Computed values

PBEsol run on CdPt5Co4 (P4/mmm, No. 123) finished: lowest zone-center optical phonon frequency (negative if imaginary) = 40.42 cm-1
PBEsol run on CrSO4 (C2/c, No. 15) finished: lowest zone-center optical phonon frequency (negative if imaginary) = 102.0 cm-1, strong-absorption onset (α = 10 μm⁻¹) = 4.850 eV, optical reflectivity at a wavelength of 589 nm = 11.55 %, refractive index at 589 nm = 1.993, absorption index k at 589 nm = 0.236, refractive index at 193 nm = 1.754